Simulation summary

Compound & System & Functional & Remark & Solution energy at the lowest site (from the free gas, negative if bound, median over 5 cells) [eV] \\
\hline
amorphous-phase GeO2 & one He atom & PBE0-D3(BJ) on r2SCAN+rVV10 geometries & not checked against measurements; a learned potential made the glass & -0.04 \\
amorphous-phase HfO2 & one triplet O2 molecule & PBE0-D3(BJ) on r2SCAN+rVV10 geometries & not checked against measurements; a learned potential made the glass; the search can miss sites where the gas takes an electron or reacts; in some cells the gas is partly an ion, which semilocal DFT favours, or some of the gas's spin passes to the glass & 1.61 \\
amorphous MgAl2O4 & one He atom & rev-vdW-DF2 on r2SCAN+rVV10 geometries & not checked against measurements; a learned potential made the glass & 0.22 \\